DFT results

## ThCo2Si2 (I4/mmm), (001) surface
RPBE results
H adsorption energy (RPBE): -0.36 eV

## magnesium cobalt gallium germanide MgCo$_2$Ga$_4$Ge (P2), (111) face
RPBE results
H adsorption energy (RPBE): -0.25 eV

## platinum zinc germanide Pt$_5$Zn$_2$Ge (Pbam), (201) face
RPBE results
H adsorption energy (RPBE): -0.42 eV
S adsorption energy (RPBE): -1.12 eV
RPBE adsorption energy difference E$_{ads}$(H) − E$_{ads}$(S): 0.71 eV

## HoCu₄Ag(111) surface (F4̄3m, no. 216)
RPBE results
H adsorption energy (RPBE): -0.38 eV